| formula | case | functional | remark | result |
|---|---|---|---|---|
| wet-etch reaction in which liquid water breaks the Ge-Ge bond of germanium modeled as a Ge(GeH$_{3}$)$_{3}$-GeH$_{3}$ cluster | model with 3 extra explicit waters, reacting directly in pure water without forming an adduct | PBE0-D3(BJ)/SMD//B3LYP-D4 | this method missed its lab check | Gibbs energy change ΔG for forming the prereaction complex from the separated reactants at 25 °C 18.7 kJ/mol; Gibbs energy of the first intermediate relative to the separated reactants (with the bond broken and a new group on the center, 25 °C) 161.2 kJ/mol; G$_{rel}$ of intermediate 2 after bond scission and attachment of a new group to the center (25 °C, reference: separated reactants) 161.4 kJ/mol; relative Gibbs energy of the post-reaction complex (25 °C, separated reactants as zero) 57.0 kJ/mol |
| HF-induced splitting of GeH(SiH$_{3}$)$_{2}$-SiH$_{3}$ (SiGe model cluster) at its Ge–Si bond under aqueous conditions | extra explicit H2O: 3, etchant: 1 mol/L, pathway: direct, no adduct | ωB97M-V/C-PCM//B3LYP-D4 | this method missed its lab check | Gibbs energy change ΔG for forming the prereaction complex from the separated reactants at 25 °C 38.0 kJ/mol; Gibbs free energy of the transition state (Ge–F formation, Ge–Si cleavage, 4 H transfers) relative to the separated reactants at 25 °C 198.6 kJ/mol; relative Gibbs energy of the post-reaction complex (25 °C, separated reactants as zero) 28.7 kJ/mol |
| the aqueous oxidation of the Ge-H bond of GeH(GeH3)2-H (a cluster model of germanium) by H2O2 with F⁻ | 3 further explicit waters, etchant at 1 mol/L, its parts already together, one-step oxidation | ωB97M-V/SMD//B3LYP-D4 | this method missed its lab check | Gibbs energy change ΔG for forming the prereaction complex from the separated reactants at 25 °C 20.6 kJ/mol; relative Gibbs energy of the post-reaction complex (25 °C, separated reactants as zero) -333.3 kJ/mol |
| the aqueous cleavage of the Si-Si bond of SiH2(OH)-Si(SiH3)2GeH3 (a cluster model of SiGe) by OH⁻ | 3 further explicit waters, etchant at 1 mol/L, associative path | PBE0-D3(BJ)/SMD//B3LYP-D4 | this method missed its lab check | Gibbs energy change ΔG for forming the prereaction complex from the separated reactants at 25 °C -15.1 kJ/mol; relative Gibbs energy of TS1 (Si-O formation, 25 °C, separated reactants taken as zero) 46.2 kJ/mol; Gibbs energy change from the separated reactants to the first intermediate (adduct) at 25 °C 6.8 kJ/mol; relative Gibbs energy of TS2 (Si-Si cleavage, 25 °C, separated reactants = 0) 8.6 kJ/mol; G$_{rel}$ of intermediate 2 after bond scission and attachment of a new group to the center (25 °C, reference: separated reactants) -36.9 kJ/mol; G$_{rel}$ of the 3rd TS (H transfer, T = 25 °C, zero at separated reactants) -17.1 kJ/mol |